First-principles data

HfTi2VO8 (P-1, no. 2)
functional: AM05
remark: doubtful: it includes the strain energy of another functional's geometry
energy of mixing from Ti3VO8 and Hf3VO8 in the C2/m structure: 13.40 meV/atom